monoclinic At2Br (C2), 2D sheet, 1L
functional: r2SCAN+D3(BJ)
CBM effective mass: 5.53 m_0